Computed values

According to PW91, HfO6Sn2Ti (Amm2, No. 38) has an energy of formation of -2.40 eV/atom.